Q: What does r²SCAN give for Ba2MnHg2As2O2 in I4/mmm?
A: The ρ is 8.06 g cm⁻³, the cohesive energy (E_coh) is 3.54 eV/atom and the DOS at the Fermi level is 0.054 per eV per atom.